Simulation summary

| Crystal | Symmetry | Functional | Result |
|---|---|---|---|
| PdTi$_2$N | P6$_3$/mmc | phonons alone in r2SCAN, at 300 K | mean free path of electrons at 300 K in r2SCAN 3.6 nm |
| rhombohedral perovskite cesium germanium iodide | - | r2SCAN+rVV10 with independent particles and HSE06's gap, at long wavelengths | long-wave birefringence by independent particles 0.018; long-wave refractive index by independent particles 2.61 |